Calculated properties

formula	symmetry	system	theory	remark	result
FeAlO4	P21/c	on the lattice of RuAlO4	HSE12s	-	total magnetic moment per atom 0.5 μB per atom
MgNiO2	I41/amd	-	HSE	not the ground state	formation enthalpy -2.1 eV atom⁻¹